First-principles data

HSE run on silicon, substitutional Sn dopant paired with a substitutional Au dopant, charge +1, spin 1, about C3v symmetry, nucleus: Si with 3 Si at 2.34 to 2.37 Å and 1 Sn at 2.54 Å, 4.24 Å from the atom with the most spin, mean of 3 alike (remark: the ground state is unsure) finished: net spin on the atom (in its Voronoi cell) = 0.022 electrons, net s spin on the atom (in its PAW sphere) = 0.001 electrons, net p spin on the atom (in its PAW sphere) = 0.010 electrons
LAK on r2SCAN geometries run on Ge_Mg-doped MgZnO₂ (Pmc21) at 12.5% site fraction, 2.6×10²¹ Ge/cm³, non-SOC calculation, ordered alloy host at its undoped r2SCAN lattice constants, periodic neutral impurity array (remark: not checked against measurements; the host is distorted throughout the cell; the valence band edge is ill-defined) finished: shift on doping of the lowest level into which the valence band edge splits = -0.261 eV, spectral weight of the lowest level into which the valence band edge splits = 48 %, shift on doping of the second-lowest level into which the valence band edge splits = 0.199 eV, spectral weight of the second-lowest level into which the valence band edge splits = 32 %